Ga6 In18 Sb1 Se23 (P31m, No. 157) by HSE12 → calculated widest gap near the Fermi level 0.567 eV, calculated gap between filled and empty levels 0.223 eV, largest spin moment on one atom 0.240 μB
Mg7ReC12 (C2/m), close pair by r2SCAN meta-GGA → calculated widest gap near the Fermi level 0.312 eV, calculated gap between filled and empty levels 0.000 eV
B-Ta2O5 by mBJ → calculated widest gap near the Fermi level 4.448 eV, calculated gap between filled and empty levels 4.448 eV; vs expt.: Ta2O5 (phase not stated): band gap = 4.0 eV (approximate)
double perovskite Sr2AlTaO6 (Fm-3m), Mn substituting for Ta, 1 in 4 by BLYP (remark: doubtful: the moment doesn't fit the electron count, so bands are partly filled on this k-mesh) → calculated widest gap near the Fermi level 1.847 eV, calculated gap between filled and empty levels 0.000 eV
HgZn5S3Te3 (P3m1), neutral Te interstitial, 36-atom cell by LC-ωPBE → calculated widest gap near the Fermi level 5.756 eV, calculated gap between filled and empty levels 5.756 eV
Ba1 Cl2 O8 (Fddd, No. 70), neutral vacancy on the O sublattice (3-fold site), 44 atoms/cell by DD-RSH-CAM → calculated widest gap near the Fermi level 9.925 eV, calculated gap between filled and empty levels 9.925 eV
orthorhombic Sb2Se3 (Pnma) by r2SCAN+D3(BJ) → calculated widest gap near the Fermi level 1.095 eV, calculated gap between filled and empty levels 1.095 eV; vs expt.: band gap = 1.18 eV (298 K)
CdHg2S3 (cadmium mercury sulfide) (I-4m2, No. 119), neutral Hg-on-S antisite defect (next to 4 Hg), 30 atoms/cell by HSE06 hybrid DFT → calculated widest gap near the Fermi level 1.468 eV
ordered Sc0.4Ga0.4Al0.2N (C2/m, No. 12) by HSE06 hybrid DFT → calculated widest gap near the Fermi level 2.781 eV, calculated gap between filled and empty levels 2.781 eV
ordered Zr0.75Hf0.25O2 (Pmm2, No. 25), N-for-O substitution (site 1 of 6), 12.5% N substitution by HSE06@PBE → calculated widest gap near the Fermi level 2.549 eV, calculated gap between filled and empty levels 2.549 eV, net spin moment of the cell 1 μB, largest spin moment on one atom 0.273 μB
ordered W0.25Mo0.75Se1.75Te0.25 (Pm, No. 6), neutral vacancy on the Se sublattice (site 7 of 7), 24 atoms/cell by HSE06 hybrid DFT → calculated widest gap near the Fermi level 0.502 eV, calculated gap between filled and empty levels 0.502 eV
F1 Mo1 O4 Sc1 (C2/m, No. 12), neutral vacancy on the Sc sublattice, 28 atoms/cell by HSE06 hybrid DFT → calculated widest gap near the Fermi level 2.406 eV, calculated gap between filled and empty levels 1.957 eV, net spin moment of the cell 3 μB, largest spin moment on one atom 0.811 μB